Relaxed structures from a DFT study of N on O's site next to N on O's site in ZrSiO4 (I41/amd)

They can include metastable forms, forms that only their symmetry keeps from distorting, and reference structures, such as a clean host or a free molecule. Many lattices were held, and may come from another functional. Learned potentials proposed many of the starting structures, and made any amorphous part.

A supercell with the defect (2 N, 118 O, 30 Si and 30 Zr atoms, charge -1, net moment 1 μB), relaxed in HSE06:
180
Lattice="-9.9342 3.3114 -8.982 3.3114 9.9342 8.982 9.9342 -3.3114 -8.982" pbc="T T T"
O 0.01 0.448 -16.803
Si -0.001 1.659 -15.719
O -1.214 1.659 -14.638
O 1.216 1.656 -14.641
Zr -3.313 1.635 -14.223
O 3.314 -0.439 -13.802
O 0.002 3.751 -13.148
Zr -0.006 1.653 -12.723
O -4.534 1.67 -12.298
O -2.094 1.666 -12.298
O 2.086 1.651 -12.307
O 2.097 4.968 -11.659
Zr 6.62 -1.661 -11.217
Si -3.314 1.664 -11.226
Si 3.305 1.651 -11.231
Zr 0.002 4.965 -11.237
O 0 0.438 -10.808
O -6.626 2.878 -10.808
O -0.001 2.868 -10.813
O 3.312 0.436 -10.151
O -3.312 2.883 -10.151
O 3.309 2.869 -10.159
O 3.318 7.061 -10.159
Si -0.002 1.653 -9.73
Si 6.609 1.65 -9.728
Zr -3.311 4.97 -9.735
Zr 3.319 4.967 -9.745
O 5.403 -1.678 -9.303
O 7.835 -1.669 -9.303
O -1.216 4.947 -9.338
O 1.224 4.943 -9.34
O -5.41 4.969 -9.315
O 5.413 4.97 -9.314
O -1.22 1.649 -8.655
O 1.219 1.648 -8.659
O 1.232 8.267 -8.661
O 5.397 1.654 -8.644
Si 0.005 4.94 -8.262
Si 6.62 -1.681 -8.219
Zr -3.31 1.661 -8.233
Zr 3.307 1.655 -8.237
Si -6.627 4.97 -8.237
Zr 3.304 8.282 -8.236
O 3.316 -0.439 -7.814
O 3.341 3.746 -7.84
O -3.321 3.75 -7.821
O -3.314 6.18 -7.821
O 3.332 6.183 -7.837
O 6.618 -0.447 -7.158
O 0 3.72 -7.199
O 6.63 3.747 -7.156
O -6.629 3.752 -7.16
O -6.633 6.187 -7.161
O 0.007 6.173 -7.224
O 6.632 6.185 -7.155
Si 3.338 4.963 -6.761
Zr 6.618 1.644 -6.738
Zr -0.002 1.673 -6.725
Si -3.322 4.965 -6.739
Zr 0.012 8.213 -6.662
O -4.529 1.655 -6.316
O -2.099 1.654 -6.314
O 2.096 1.654 -6.323
O 4.527 1.655 -6.316
O 8.717 1.656 -6.318
O -4.538 8.274 -6.312
O -2.115 8.293 -6.328
O 2.13 8.308 -6.341
O 4.547 8.28 -6.313
O -2.123 4.949 -5.655
O 2.129 4.943 -5.7
O -4.552 4.97 -5.674
O 4.56 4.971 -5.686
O 8.724 4.97 -5.654
Zr 0.004 5.022 -5.256
Si -3.315 1.653 -5.235
Si 3.308 1.655 -5.241
Si 9.937 1.656 -5.243
Zr -6.628 4.968 -5.242
Zr 6.636 4.966 -5.24
Si -3.315 8.279 -5.237
Si 3.323 8.287 -5.243
O 0 0.43 -4.808
O 6.62 0.437 -4.826
O -0.003 2.861 -4.82
O 6.624 2.871 -4.824
N 0.033 7.018 -4.826
O -6.624 7.061 -4.826
O 6.632 7.061 -4.819
O -0.002 9.527 -4.778
O 3.303 0.44 -4.161
O -3.329 2.864 -4.154
O 3.314 2.872 -4.165
O 9.937 2.874 -4.166
O -3.32 7.065 -4.155
O 3.325 7.07 -4.166
O -3.314 9.498 -4.159
O 3.313 9.5 -4.161
Zr 3.335 4.978 -3.779
Si -0.005 1.657 -3.74
Si 6.62 1.653 -3.748
Zr -3.321 4.964 -3.75
Zr 9.942 4.967 -3.733
Si -6.617 8.279 -3.749
Si 0.007 8.263 -3.731
Si 6.624 8.278 -3.741
O -1.304 4.934 -3.273
O -5.418 4.964 -3.331
N 1.214 5.003 -3.347
O 5.428 4.968 -3.332
O 7.854 4.965 -3.318
O -1.221 1.652 -2.657
O 1.212 1.666 -2.659
O 5.404 1.656 -2.668
O 7.839 1.656 -2.675
O -5.404 8.279 -2.668
O 5.408 8.283 -2.664
O 7.839 8.272 -2.66
O -1.213 8.315 -2.631
O 1.217 8.317 -2.62
Zr 3.308 1.665 -2.248
Si -0.071 4.985 -2.227
Si 6.633 4.967 -2.245
Zr -3.294 8.276 -2.241
Zr 3.303 8.278 -2.239
O -3.347 3.737 -1.811
O 9.94 3.745 -1.827
O 3.319 3.753 -1.834
O -3.333 6.184 -1.815
O 3.343 6.198 -1.824
O 9.938 6.175 -1.821
O -3.313 10.378 -1.826
O 6.623 3.747 -1.172
O -0.029 3.756 -1.153
O 6.623 6.184 -1.168
O -0.005 10.392 -1.153
O -0.064 6.198 -1.142
Si 3.312 4.973 -0.76
Zr -0.006 1.662 -0.746
Si 9.936 4.957 -0.735
Zr 0 8.293 -0.745
Zr 6.622 8.275 -0.748
Si -3.312 11.594 -0.749
O 2.092 1.664 -0.333
O -2.092 8.283 -0.321
O 2.098 8.278 -0.315
O 4.532 8.29 -0.325
O -2.108 4.958 0.335
O 2.089 4.978 0.316
O 4.524 4.963 0.329
O 8.706 4.954 0.32
O -4.527 11.592 0.33
O -2.095 11.596 0.329
Zr -0.007 4.975 0.75
Zr 6.635 4.967 0.752
Si -3.309 8.277 0.751
Si 3.317 8.285 0.755
O -0.002 2.879 1.172
O 0.005 7.063 1.18
O 6.612 7.064 1.167
O 0.002 9.501 1.175
O 9.935 7.049 1.85
O 3.319 7.065 1.829
O 3.316 9.5 1.835
Zr 3.315 4.97 2.235
Si 6.622 8.279 2.246
Zr -3.31 11.59 2.242
Si 0.006 8.283 2.251
O 1.219 4.969 2.661
O 1.223 8.282 3.328
O 5.406 8.281 3.324
O 7.835 8.28 3.327
Zr 3.315 8.282 3.743
O 3.316 6.185 4.157
O 0.002 10.368 4.824
Zr 6.626 8.278 5.241
O 2.099 8.277 5.66
O 4.532 8.28 5.657
Si 3.316 8.281 6.736
O 3.317 9.499 7.812
